First-principles data

crystal & space group & functional & bulk modulus [GPa] \\
\hline
tetragonal LaMg₁₂ & I4/mmm & DFT-r2SCAN & 40 \\
orthorhombic BaPtIn₂ & Cmcm & DFT-r2SCAN & 51 \\
tetragonal CaSnSe₂ & P4/mmm & r2SCAN+rVV10 & 55 \\
trigonal LiHfSe₂ & P3̄m1 & DFT-r2SCAN & 58 \\
Mn4Fe2Ga3 & P-3m1 & DFT-r2SCAN & 98 \\
monoclinic Cd₂ZnSe₃ & Cc & r2SCAN+rVV10 & 58 \\
orthorhombic K₃Au₇ & Cmmm & DFT-r2SCAN & 57 \\
dolomite-type SrSn(BO3)2 & R-3 & DFT-r2SCAN & 118 \\
antiperovskite Mn₃PdN & - & DFT-r2SCAN & 135 \\
melilite-type Ca₂BeSi₂O₇ & - & DFT-r2SCAN & 118 \\
tetragonal Ba₂Cu₂CoO₂S₂ & I4/mmm & DFT-r2SCAN & 85 \\
monoclinic Cd₂HfO₄ & C2/m & DFT-r2SCAN & 90 \\